Calculated properties

(110) tetragonal SiW2 surface (space group I4/mcm, #140), slab: large; BEEF-vdW, on RPBE's structures; E_ads(H) from BEEF-vdW: -0.58 eV
(110) orthorhombic As4Hf3Ni4 surface (space group Immm, #71), slab: large; BEEF-vdW, on RPBE's structures; E_ads(H) from BEEF-vdW: -0.07 eV; E_ads(Cl) from BEEF-vdW: -2.11 eV; E_ads(H) − E_ads(Cl) (BEEF-vdW): 2.04 eV